Q: What does r2SCAN give for the jump of one matrix aluminum atom into an adjacent vacant aluminum site in orthorhombic HfAl in Cmcm (jump distance 3.25 Å, fractional displacement (1, 0, 0)) (remark: not checked against measurements)?
A: The migration barrier is 1.69 eV.

Task: estimate the PBEsol result for the impurity-diffusion jump of one copper atom into a neighboring silver vacancy in cubic Ag in Fm$\bar{3}$m (jump distance 2.9 Å, fractional displacement (0, 0.5, 0.5)) (remark: not checked against measurements).
Answer: migration barrier 0.66 eV

Task: estimate the PBEsol result for the jump of one matrix molybdenum atom into an adjacent vacant molybdenum site in tetragonal Mo$_5$Si$_3$ in I4/mcm (start site Mo 16k, end site Mo 4b, hop length 3.02 Å, fractional (Δx, Δy, Δz) = (0.28, 0.08, 0.25)) (remark: not checked against measurements).
Answer: migration barrier 3.75 eV and reverse barrier height E$_b$(reverse) 3.02 eV

Q: What does RPBE give for the jump of one matrix nickel atom into an adjacent vacant nickel site in orthorhombic Ni$_5$Al$_3$ in Cmmm (atom moves 2.64 Å from the 4e to the 4h nickel site, a shift of (0.03, -0.25, 0.5) in direct coordinates, axes chosen with a shorter than b) (remark: not checked against measurements)?
A: The migration barrier is 1.76 eV and the reverse barrier height E$_b$(reverse) is 1.64 eV.

Task: estimate the PBEsol result for the impurity-diffusion jump of one ruthenium atom into a neighboring copper vacancy in cubic Cu in Fm$\bar{3}$m (jump distance 2.53 Å, fractional displacement (0, 0.5, 0.5)) (remark: not checked against measurements; not relaxed in its magnetic state).
Answer: migration barrier 1.10 eV

Task: estimate the RPBE result for the jump of one solute W atom into a neighboring Rh vacancy in Rh in Fm-3m (2.69 Å jump with fractional vector 0, 0.5, 0.5) (remark: not checked against measurements).
Answer: migration barrier 2.20 eV

Task: estimate the r2SCAN result for the jump of one matrix scandium atom into an adjacent vacant scandium site in cubic Al$_3$Sc in Pm$\bar{3}$m (jump distance 4.09 Å, fractional displacement (1, 0, 0)) (remark: not checked against measurements; may depend on the cell's size; another atom leaves its site on the way).
Answer: migration barrier 5.32 eV

Task: estimate the r2SCAN result for the jump of one matrix aluminum atom into an adjacent vacant aluminum site in cubic Al in Fm$\bar{3}$m (jump distance 2.83 Å, fractional displacement (0, 0.5, 0.5)) (remark: not checked against measurements).
Answer: migration barrier 0.75 eV

Task: estimate the RPBE result for the impurity-diffusion jump of one zinc atom into a neighboring tantalum vacancy in cubic Ta in Im$\bar{3}$m (jump distance 2.86 Å, fractional displacement (0.5, 0.5, 0.5)) (remark: not checked against measurements).
Answer: migration barrier 0.51 eV

Task: estimate the PBEsol result for the jump of one matrix aluminum atom into an adjacent vacant aluminum site in orthorhombic Al$_3$Ni in Pnma (2.72 Å hop between symmetry-equivalent 8d Al sites, vector (-0.34, 0.11, 0.27) in fractional coordinates) (remark: not checked against measurements).
Answer: migration barrier 0.61 eV

Task: estimate the PBEsol result for the jump of one solute Zn atom into a neighboring Ru vacancy in Ru in P63/mmc (2.7 Å jump with fractional vector 1, 1, 0) (remark: not checked against measurements).
Answer: migration barrier 0.92 eV

Q: What does PBEsol give for the jump of one matrix silicon atom into an adjacent vacant silicon site in orthorhombic HfSi$_2$ in Cmcm (jump distance 3.4 Å, (Δx, Δy, Δz) = (0, -0.2, -0.5) fractional, start: Si on 4c, d$_{NN}$(Si-Si) = 2.58 Å, end: Si on 4c, d$_{NN}$(Si-Si) = 2.39 Å) (remark: not checked against measurements)?
A: The migration barrier is 1.83 eV and the reverse barrier height E$_b$(reverse) is 1.23 eV.

Task: estimate the r2SCAN result for the jump of one host Al atom into a neighboring Al vacancy in RhAl in Pm-3m (2.98 Å jump with fractional vector 1, 0, 0) (remark: not checked against measurements).
Answer: migration barrier 2.18 eV

Q: What does RPBE give for the jump of one matrix molybdenum atom into an adjacent vacant molybdenum site in tetragonal MoSi$_2$ in I4/mmm (jump distance 3.2 Å, fractional displacement (0, -1, 0)) (remark: not checked against measurements)?
A: The migration barrier is 5.93 eV.

Q: What does PBEsol give for the jump of one matrix nickel atom into an adjacent vacant nickel site in orthorhombic Ni$_2$Si in Pnma (migration path of length 2.56 Å and fractional vector [-0.13, 0, -0.35], initial site Ni 4c with closest neighbor Si at 2.32 Å, final site Ni 4c with closest neighbor Si at 2.29 Å) (remark: not checked against measurements)?
A: The migration barrier is 1.12 eV and the reverse barrier height E$_b$(reverse) is 1.05 eV.

Q: What does PBEsol give for the jump of one host Ca atom into a neighboring Ca vacancy in CaSi in Cmcm (3.9 Å jump with fractional vector 0, 0, -1) (remark: not checked against measurements)?
A: The migration barrier is 1.66 eV.